Calculated properties

Crystal & System & Theory & Binding energy of occupied level 1 (counted from the highest, with levels of like energy grouped) [eV] \\
\hline
gaseous ZnCl(OCH2CF3) & name: chloro(2,2,2-trifluoroethoxo)zinc & G0W0@ωB97X-D3(BJ)//ωB97X-D3(BJ) & 11.0 \\
gaseous GaMe2(OSiMe3) & name: dimethyl(trimethylsiloxo)gallium & G0W0@ωB97X-D3(BJ)//ωB97X-D3(BJ) & 9.8 \\